Calculated properties

Formula & Symmetry & Case & Functional & Result & experiment \\
\hline
hexagonal indium nitride & - & - & GGA-PBEsol & lattice constant a 3.537 Å; lattice constant c 5.714 Å; density 6.911 g/cm³; mean distance to the nearest neighbour 2.156 Å; mean distance from In to its 4 nearest neighbours 2.158 Å & a = 3.545, c = 5.703 Å (wurtzite), density 6.88 g/cm³ (hexagonal, 298 K) \\
TiGe & #194 & (0001) surface, 7.6 Å slab & GGA-PBE & mean distance to the nearest neighbour 2.518 Å; distance between the film's outermost nuclei 5.225 Å; shortest distance between two atoms 2.464 Å & - \\
Al5N2P2As & R3m & (11-20) surface, 3.6 Å film & RPBE & ionization energy 5.2 eV & - \\
Co$_3$NiSi$_8$ & #221 & neutral Ni-on-Si antisite defect, supercell of 24 atoms & GGA-PBEsol & density of states within about 0.4 eV of the Fermi level 0.400 states/eV per atom & - \\